Simulation summary

formula, symmetry, case, theory, remark, result
SmCuO2, R-3m, -, r2SCAN, -, modulus of rigidity 31 GPa; elastic modulus 86 GPa
MgInAlSiO6, P21, (100) surface, r2SCAN, -, ionization potential (IP) 6.85 eV
NaCa6O6(O2), P4/nmm, -, r2SCAN+U, -, average surface energy of the equilibrium crystal shape 0.37 J m-2; surface area fraction of the dominant form on the equilibrium crystal shape 61 %; flatness of the Wulff polyhedron 3.17; elongation ratio of the Wulff shape 1; sphericity of the equilibrium crystal shape 0.69; formation energy of a 5 nm nanoparticle -2.745 eV/atom
NaPd3Ge2, Imma, (001) surface, r2SCAN, -, γ_surf 1.12 J m-2
KMgBO3, P213, -, r2SCAN, -, net magnetization 0.00 μB per atom
Cu3Al4O8, P-1, -, r2SCAN+U, -, bulk modulus B 175 GPa
Nb2Pd2Be15, R-3m, compare: mixture, BEEF-vdW against the same mixture relaxed again, -, formation energy from competing phases (BEEF-vdW) 60 meV/atom
MgSnF6, P-31c, "(10-10) surface, against: Si", "band alignment (HSE06, as a correction to r2SCAN+rVV10)", about 1.3 eV more on a face of like energy, HSE06 hole barrier Φ_h from Si at the lowest-energy surface 6.17 eV
Ba5Sr2O5(O2)2, P-1, -, "r2SCAN, of the electrons alone, at long wavelengths", -, optical anisotropy Δn 0.051; refraction index 1.925
Ba3GaO, Pm-3m, (110) surface, RPBE, -, N adsorption energy (RPBE) -0.45 eV
Mg5Rh2Pt4Tl, P4/mmm, (110) surface, r2SCAN, "on (110), with the saddle 0.80 eV below the gas", r2SCAN activation energy for H2S dissociation from the gas phase 0.00 eV
Ti3Ru6AlSi2, Fddd, -, r2SCAN, -, bulk modulus B 252 GPa